Calculations on vacancy-mediated migration of zinc in Ti$_2$AlN (P6$_3$/mmc, no. 194) (substitutional on the Al site, paired with V_Al) with r²SCAN yield a magnetic moment of Zn (at the transition state) of 0 μB, a relaxation volume (at the transition state) of 2.2 Å³, a shortest Zn-Ti distance (at the transition state) of 2.81 Å and a shortest Zn-Al distance (at the transition state) of 2.92 Å.